First-principles data

Cs2S5 (dicesium pentasulfide) [C2/m] by DFT-PBEsol => isotropic shear modulus μ (Hill approximation) 9.68 GPa, Hill-averaged Young's modulus 24.93 GPa, Hill-averaged Poisson ratio 0.288, aggregate compressional wave velocity VP 3.038 km s⁻¹, aggregate shear-wave velocity VS 1.659 km s⁻¹